Compound & Space group & Functional & Result \\
\hline
BaCaMg₂Sn₂ & P3̄m1 & DFT (r2SCAN) & electric field gradient (EFG) Vzz at barium nuclei -2.12 ×10²¹ V/m²; EFG asymmetry (Ba) 0.00; modulus of the barium nuclear quadrupole coupling e²Qq/h 12.1 MHz; maximum barium nuclear quadrupole resonance (NQR) frequency 6.06 MHz; electric field gradient (EFG) Vzz at calcium nuclei 0.05 ×10²¹ V/m²; EFG asymmetry (Ca) 0.00 \\
Na₃Sr₃GaP₄ & P6₃mc & r²SCAN+rVV10 & electric field gradient (EFG) Vzz at sodium nuclei 1.18 ×10²¹ V/m²; EFG asymmetry (Na) 0.82; modulus of the sodium nuclear quadrupole coupling e²Qq/h 2.97 MHz; maximum sodium nuclear quadrupole resonance (NQR) frequency 1.64 MHz; electric field gradient (EFG) Vzz at strontium nuclei -3.18 ×10²¹ V/m²; EFG asymmetry (Sr) 0.92 \\
MnFeGe & Pnma & DFT (r2SCAN) & electric field gradient (EFG) Vzz at germanium nuclei -6.19 ×10²¹ V/m²; EFG asymmetry (Ge) 0.81; modulus of the germanium nuclear quadrupole coupling e²Qq/h 29.3 MHz; maximum germanium nuclear quadrupole resonance (NQR) frequency 4.62 MHz \\
Tl3VSe2S2 & Fmm2 & r²SCAN+rVV10 & electric field gradient (EFG) Vzz at sulfur nuclei -2.44 ×10²¹ V/m²; EFG asymmetry (S) 0.41; modulus of the sulfur nuclear quadrupole coupling e²Qq/h 4.09 MHz; maximum sulfur nuclear quadrupole resonance (NQR) frequency 2.10 MHz \\
Li₂HgGa₂I₆ & P1̄ & r²SCAN+rVV10 & electric field gradient (EFG) Vzz at lithium nuclei 0.083 ×10²¹ V/m²; EFG asymmetry (Li) 0.37; modulus of the lithium nuclear quadrupole coupling e²Qq/h 0.081 MHz; maximum lithium nuclear quadrupole resonance (NQR) frequency 0.041 MHz; electric field gradient (EFG) Vzz at gallium nuclei -9.42 ×10²¹ V/m²; EFG asymmetry (Ga) 0.37 \\
Cs2La6N2Te7 & C2/m & r²SCAN+rVV10 & electric field gradient (EFG) Vzz at cesium nuclei -4.59 ×10²¹ V/m²; EFG asymmetry (Cs) 0.97; modulus of the cesium nuclear quadrupole coupling e²Qq/h 0.381 MHz; maximum cesium nuclear quadrupole resonance (NQR) frequency 0.073 MHz; electric field gradient (EFG) Vzz at nitrogen nuclei -1.62 ×10²¹ V/m²; EFG asymmetry (N) 0.66 \\
ordered CaMg₁.₅Zn₀.₅ & R3̄m & DFT (r2SCAN) & electric field gradient (EFG) Vzz at calcium nuclei -0.64 ×10²¹ V/m²; EFG asymmetry (Ca) 0.00; modulus of the calcium nuclear quadrupole coupling e²Qq/h 0.627 MHz; maximum calcium nuclear quadrupole resonance (NQR) frequency 0.134 MHz; electric field gradient (EFG) Vzz at magnesium nuclei -0.25 ×10²¹ V/m²; EFG asymmetry (Mg) 0.41 \\
Ba₂Ir₂Ga₂B & C2/m & DFT (r2SCAN) & electric field gradient (EFG) Vzz at barium nuclei -5.91 ×10²¹ V/m²; EFG asymmetry (Ba) 0.01; modulus of the barium nuclear quadrupole coupling e²Qq/h 33.7 MHz; maximum barium nuclear quadrupole resonance (NQR) frequency 16.9 MHz; electric field gradient (EFG) Vzz at gallium nuclei 9.13 ×10²¹ V/m²; EFG asymmetry (Ga) 0.89 \\
Rb₃YBi₂S₆ & C2/m & r²SCAN+rVV10 & electric field gradient (EFG) Vzz at yttrium nuclei 2.34 ×10²¹ V/m²; EFG asymmetry (Y) 0.09; electric field gradient (EFG) Vzz at bismuth nuclei -0.87 ×10²¹ V/m²; EFG asymmetry (Bi) 0.10; modulus of the bismuth nuclear quadrupole coupling e²Qq/h 8.88 MHz; maximum bismuth nuclear quadrupole resonance (NQR) frequency 1.48 MHz \\
CdCoPu₂O₈ & Cmmm & r²SCAN+U & electric field gradient (EFG) Vzz at cadmium nuclei -14.8 ×10²¹ V/m²; EFG asymmetry (Cd) 0.46; electric field gradient (EFG) Vzz at cobalt nuclei -7.99 ×10²¹ V/m²; EFG asymmetry (Co) 0.64; modulus of the cobalt nuclear quadrupole coupling e²Qq/h 81.2 MHz; maximum cobalt nuclear quadrupole resonance (NQR) frequency 16.6 MHz \\
YNiAl₅ & P4/mmm & DFT (r2SCAN) & electric field gradient (EFG) Vzz at yttrium nuclei 0.66 ×10²¹ V/m²; EFG asymmetry (Y) 0.00; electric field gradient (EFG) Vzz at nickel nuclei -0.31 ×10²¹ V/m²; EFG asymmetry (Ni) 0.00; modulus of the nickel nuclear quadrupole coupling e²Qq/h 1.21 MHz; maximum nickel nuclear quadrupole resonance (NQR) frequency 0.604 MHz \\
NaTlAu₂Te₂ & P3̄m1 & r²SCAN+rVV10 & electric field gradient (EFG) Vzz at sodium nuclei 0.11 ×10²¹ V/m²; EFG asymmetry (Na) 0.00; modulus of the sodium nuclear quadrupole coupling e²Qq/h 0.271 MHz; maximum sodium nuclear quadrupole resonance (NQR) frequency 0.136 MHz; electric field gradient (EFG) Vzz at thallium nuclei 1.15 ×10²¹ V/m²; EFG asymmetry (Tl) 0.00 \\